DFT results

| compound | symmetry | case | theory | remark | result |
|---|---|---|---|---|---|
| hydroxylated monoclinic HfO2(-111), with 2.3 terminal OH and 2.3 bridging OH per nm² | - | surface O atom (bonded to 3 Hf, and to Hf of the adsorbate; 1.2 Å below the adsorbate-free surface's top heavy atom) beside the adsorbed product of the step O-Hf(NEtMe)3* + O → O-Hf(NEtMe)2(NMeCHMe)* + OH (earlier: Hf(NEtMe)4 binds at O-H and loses NEtMe as HNEtMe), coverage 0.76 per nm² | r2SCAN ΔSCF on r2SCAN+rVV10 geometries | its lab check passed, but had no case like this; the product may have lower forms | core-level O 1s binding energy (from the vacuum level of the adsorbate-free surface, calibrated to one measured line) 535.13 eV; core-level O 1s binding-energy shift (relative to the substrate's own line) -0.07 eV; initial-state part of the O 1s shift (relative to the substrate's own line) 0.00 eV; final-state (screening) part of the O 1s shift (relative to the substrate's own line) -0.07 eV |
| zincblende boron nitride | - | boron vacancy defect next to a silicon-on-boron substitution (VB–SiB), in its lowest form at each charge | DD-r2SCAN | not checked against measurements | relaxation volume (charge -1, Fermi level at the valence band top) 8.1 Å³; relaxation volume (charge -1, Fermi level at the conduction band bottom) 7.5 Å³; slope of the formation energy with tensile biaxial strain in the (001) plane (charge -1, Fermi level at the valence band top, minimum over orientations) -351 meV/%; slope of the formation energy with tensile biaxial strain in the (001) plane (charge -1, Fermi level at the valence band top, maximum over orientations) -276 meV/%; slope of the formation energy with tensile strain under uniaxial stress along [110] (charge -1, Fermi level at the valence band top, minimum over orientations) -201 meV/%; slope of the formation energy with tensile strain under uniaxial stress along [110] (charge -1, Fermi level at the valence band top, maximum over orientations) -78 meV/% |
| fluorinated α-phase Al2O3(0001) with 15.3 F per square nanometre | - | ligand transfer F* + CH3COCl → Cl* + CH3COF, which hands Cl to a top Al atom (originally bonded to 3 O and 3 F), 1.37 nm² cell | r2SCAN+rVV10 | not checked against measurements; a surface atom is also pulled from its site | reaction energy (from the separated reactants to the adsorbed products, before desorption) 2.15 eV |
| gaseous Co(OAc)3 | - | name: tris(acetato)cobalt | ωB97M-V//ωB97X-D3(BJ) | - | Co 3d share of the orbital emptied by vertical ionization 90 %; O 2p share of the orbital emptied by vertical ionization 9 %; root-mean-square radius of the orbital emptied by vertical ionization 0.9 Å |
| fluorite calcium fluoride | - | oxygen-on-fluorine substitution next to an oxygen-on-fluorine substitution (OF–OF), in its lowest form at each charge | DD-r2SCAN | the supercell may bias an open shell's anisotropy; not checked against measurements | lowest principal value of the elastic dipole (positive if it expands the crystal) (charge +2, Fermi level at the valence band top) 5.8 eV; middle principal value of the elastic dipole (positive if it expands the crystal) (charge +2, Fermi level at the valence band top) 8.9 eV; highest principal value of the elastic dipole (positive if it expands the crystal) (charge +2, Fermi level at the valence band top) 12.4 eV |
| clean Ir(111) | - | surface Ir atom (bonded to 9 Ir, and to Cl of the adsorbate; level with the adsorbate-free surface's top heavy atom; one of 3 alike) beside the adsorbed product of the step TiCl4 → TiCl3* + Cl*, coverage 0.98 per nm² | RPBE ΔSCF on r2SCAN+rVV10 geometries | its lab check passed, but had no case like this; the product may have lower forms | core-level Ir 4f7/2 binding energy (from the Fermi level, calibrated to one measured line) 60.44 eV; core-level Ir 4f7/2 binding-energy shift (relative to the substrate's own line) -0.37 eV |
| aqueous conversion of [ScF3(OH)(H2O)2]⁻ (distorted octahedral, singlet) to [ScF3(OH)]⁻ (tetrahedral, singlet) | - | balanced by liquid water | PBE0-D3(BJ)/SMD//B3LYP-D4 with no outer waters | not checked against measurements | standard Gibbs energy change at 25 °C -2.0 kJ/mol |
| cubic boron arsenide | F-43m | bromine interstitial (Br_{i}), in the lowest form on its migration path | HSE06 | not checked against measurements | relaxation volume (charge +1, Fermi level at the valence band top) 28.5 Å³; relaxation volume (charge +1, Fermi level at the conduction band bottom) 27.4 Å³ |
| β-Si3N4(0001) with surface densities of 6.0 nm⁻² for NH2 and 6.0 nm⁻² for NH | - | band of the Mo-N stretch of N bonded to Mo and Si (mixed with the Si-N stretch of N bonded to Mo and Si; twist of NH2 bonded to two Si; one mode per cell) at the reacting site before the step N-MoF5* + NH3 → N-MoF4(NH2)* + HF (earlier: MoF6 binds at N-H and loses F as HF; one surface proton had also moved), 1.5 nm² cell | PBEsol | - | mean length of the stretching bonds 1.784 Å |
| interstitially incorporated Sb in amorphous La2O3 | - | charge 0, mean over cells' lowest sites | r²SCAN | a learned potential made the glass | Bader charge of Sb -0.01 e; net spin moment 1 μB |
| Mg on Hf's site near the interface of monoclinic HfO2(001) on amorphous SiO2 | - | 1.2 Å into the monoclinic HfO2 from interface 2, at a site bonded to 7 O | HSE06 | one site in one model; a metastable level; involves a charge at which the stack's own anions bond to each other; this method missed its lab check | vertical level above valence band of monoclinic HfO2 (charge +1 to 0) 2.77 eV; relaxation energy after the vertical transition (charge +1 to 0) 1.64 eV; vertical level above valence band of monoclinic HfO2 (charge 0 to +1) 0.12 eV; relaxation energy after the vertical transition (charge 0 to +1) 1.00 eV; mass-weighted displacement ΔQ between the charge states (+1/0) 2.8 amu^½ Å |
| amorphous Ta2O5 between TiN(001) electrodes with 5.2 more O per nm² | - | O atom (bonded to 1 H at 0.97 Å, 1 Ti at 2.06 Å and 1 Ta at 2.13 Å; bonded to the added H; 2.0 Å into the amorphous Ta2O5 from the electrode's outer plane) at interstitial H (2.4 Å into the amorphous Ta2O5 from the electrode's outer plane) in a stack | LAK ΔSCF on r2SCAN geometries | atoms' shifts narrowly missed their lab check; one small model of the interface; the shift's zero is unsure by a few tenths of an eV | core-level O 1s binding-energy shift (relative to the mean line 3 to 5.5 Å from the metal in the amorphous Ta2O5 without the defect) 1.33 eV |
| amorphous In-Ga-O with In:Ga = 1:2 | - | Ga atom (bonded to 5 O; 3.89 Å from the defect) at an O vacancy (charge 0; the missing O was bonded to 1 In and 2 Ga; nearest metals Ga at 1.6 Å, In at 1.7 Å, Ga at 1.9 Å, Ga at 3.0 Å and Ga at 3.4 Å) | HSE06 on r2SCAN geometries | such values missed their lab check; a learned potential made the glass; the sign means little, as η is near 1 | quadrupole coupling C_Q of ⁷¹Ga -10.1 MHz |
| HCOOH* decomposition to COOH* + H* over Ru(10-15) in the presence of coadsorbed ethylcyclopentadienyl (EtCp) at 1.8 nm⁻² | - | 1.69 nm² cell | harmonic transition-state theory on r2SCAN+rVV10//rev-vdW-DF2 | the same calculation in rev-vdW-DF2 missed its lab check on clean surfaces' barriers; the saddle is mainly another motion than the bond's breaking | log10 of the backward rate constant in s⁻¹ (300 °C, per site at unit coverages) 4.2 |
| amorphous-phase Zr2Al2O7 | - | reaction Zr-O + NH3 → Zr-NH2 + H-O of one molecule with one Zr-O bond, at one 2.17 Å bond picked as typical, with the attacked Zr bonded to 8 O, and the leaving O to 1 Al and 2 Zr at angles of 97° and 112° to the bond | rev-vdW-DF2 on r2SCAN+rVV10 geometries | barely checked against measurements; a learned potential made the glass; other bonds change too; probably about 0.2 eV too low, to judge by coupled cluster on molecules; the search is unsure in glasses with a metal; the attacked bond doesn't fully break | transition-state energy (relative to the free gas and the empty glass) 3.70 eV |
| amorphous In-Ga-O with In:Ga = 1:1 | - | O atom (bonded to 1 In and 2 Ga; 2.54 Å from the defect) at an O vacancy (charge 0; the missing O was bonded to 3 In and 1 Ga; nearest metals In at 1.7 Å, In at 2.0 Å, In at 2.4 Å, Ga at 2.4 Å and Ga at 3.4 Å) | r²SCAN | not checked against measurements; a learned potential made the glass; with the core hole its sign may differ | initial-state O 1s binding-energy shift (relative to its element's mean in the defect-free film) 0.72 eV; initial-state O 1s binding-energy shift (relative to the same atom without the defect) 0.59 eV |